Calculated properties

1. GaN, Li–Sn complex (Li_Ga–Sn_Ga), charge 0, spin 1/2, about C1 symmetry, nucleus: Ga with 4 N at 1.93 to 1.95 Å, 1.94 Å from the atom with the most spin: PBEsol on HSE06 geometries e²qQ/h for ⁶⁹Ga 9.55 MHz, net spin within the atom's Voronoi cell -0.001 electrons